TaNb5 in No. 65 by MACE-MPA-0 (machine-learned potential) -> lowest optical phonon at the zone centre (negative if imaginary) 103.5 cm⁻¹